1. 3C-carborundum, carbon-site niobium, relaxed off-site Nb, interstitial–vacancy-like configuration, defect charge +3: PBEsol on-site force constant of Nb (softest direction) 24.0 eV/Å², on-site force constant of Nb (intermediate direction) 36.0 eV/Å², on-site force constant of Nb (stiffest direction) 36.0 eV/Å²
2. magnesium monoxide, magnesium-site niobium, net charge +3 e: PBEsol on-site force constant of Nb (in any direction) 31.3 eV/Å²
3. carbon (Fd-3m, No. 227), substitutional niobium atom, -1 charge state with 2 unpaired e⁻: HSE06 (remark: from a small supercell, whose images affect the defect strongly) on-site force constant of Nb (in any direction) 39.9 eV/Å²
4. diamond cubic Si (Fd-3m), Nb on Si's site, charge -1, 2 unpaired electrons: PBEsol (remark: from a small supercell, whose images affect the defect strongly) on-site force constant of Nb (in any direction) 13.1 eV/Å²
5. IGZO (R3m, No. 160), zinc-site niobium, ordered structure, +3 charge state: PBEsol (remark: its small supercell probably lowers the symmetry) on-site force constant of Nb (softest direction) 34.3 eV/Å², on-site force constant of Nb (intermediate direction) 42.8 eV/Å², on-site force constant of Nb (stiffest direction) 42.8 eV/Å²
6. indium monophosphide, indium-site niobium, charge-neutral, N↑ − N↓ = 2: r2SCAN on-site force constant of Nb (in any direction) 13.4 eV/Å²